## V_O with added N near the a-HfO$_{2}$/a-InGa$_{3}$Zn$_{2}$O$_{8}$ interface, a-HfO$_{2}$ side of interface 1, d = 0.2 Å
r²SCAN results
remark: one site in one model; a metastable level in HSE06; the glass itself may hold the carrier; includes a wider rearrangement of the stack; the same calculation in HSE06 missed its lab check
transition level above valence band of amorphous InGa3Zn2O8 (0/-1): 1.30 eV

## beta-trisilicon tetranitride, Al$_{\mathrm{Si}}$-V$_{\mathrm{N}}$, q = +1, S = 1/2, 3-fold coordinated N site with a mean Si–N distance of 1.73 Å, approximate Cs symmetry
DD-PBE0 on HSE06 geometries results
remark: this charge is never the stable one
net spin on all the Al atoms: 0.09 electrons
net spin on all the N atoms: 0.35 electrons
net spin on all the Si atoms: 0.56 electrons

## tetragonal copper dialuminide (CuAl$_{2}$) (space group I4/mcm, No. 140), free-standing (110) nanofilm (thickness 0.57 nm), 5 atomic planes, both surfaces truncated at the Al plane 1.35 Å above the next Al plane, ordered array of 4.9 O adatoms per nm² on the upper surface
RPBE on rescaled r2SCAN geometries results
remark: this method missed its lab check on elements' work functions
work function (mean of the top and bottom faces): 4.84 eV

## amorphous Al2O3 with 7.2 OH per nm², reaction C4H4N* + H2 → pyrrole + H* at a full inhibitor layer of pyrrole (bound by pyrrole + OH* → C4H4N* + H2O; 2.7 per nm²), 1.11 nm² cell, gas at 10 Pa
transition-state theory on optB88-vdW//r2SCAN+rVV10 results
remark: r2SCAN+rVV10 missed its lab check on layers' densities and losses; a higher saddle may lie on the way; one patch of a glass that a learned potential made; the slab has a lower form
log10 of the net rate per site in s⁻¹, ignoring competing reactions (150 °C): -18.9
log10 of the net rate per site in s⁻¹, ignoring competing reactions (250 °C): -14.8
log10 of the net rate per site in s⁻¹, ignoring competing reactions (350 °C): -12.1
log10 of the net rate per site in s⁻¹, ignoring competing reactions (450 °C): -10.1

## InP (space group P63mc), slip by 1/3[-12-10] on (10-10), between atomic planes 2.41 Å apart
r²SCAN results
remark: not checked against measurements
unstable stacking fault energy (also relaxed sideways): 961 mJ/m²
fraction of the slip at the energy's maximum (also relaxed sideways): 0.5

## fluorinated β-Ga2O3(010), with 11.6 F per nm², ligand transfer F* + NbCl5 → Cl* + NbFCl4, which hands Cl to a top Ga atom (originally bonded to 3 F and 2 O), 1.37 nm² cell
rev-vdW-DF2//r2SCAN+rVV10 results
remark: r2SCAN+rVV10 missed its lab check on barriers; a higher saddle may lie on the way; a lower path may exist; the ligand ends on another atom; the surface is metastable, as it has a lower form
overall barrier (largest rise from any state to a later one, desorption included): 1.06 eV

## c-elemental silicon, Al$_{\mathrm{Si}}$-C$_{\mathrm{i}}$, charge 0, spin 1/2, about C2v symmetry, nucleus: Si with 4 Si at 2.33 to 2.36 Å, 3.24 Å from the atom with the most spin, mean of 4 alike
DD-PBE0 on HSE06 geometries results
remark: the isotropic part lacks core polarization
isotropic ²⁹Si hyperfine coupling a: -31.9 MHz
axial ²⁹Si hyperfine coupling b (A∥ = a + 2b): -4.39 MHz

## Pca2₁ HfO$_{2}$ with 3.12% La on cation sites and 1.56% F on anion sites, zero stress, one Hf$_{31}$LaO$_{63}$F special quasirandom structure (SQS)
HSE06 on r2SCAN+rVV10 geometries results
remark: not checked against measurements
calculated band gap (counting any defect levels): 6.0 eV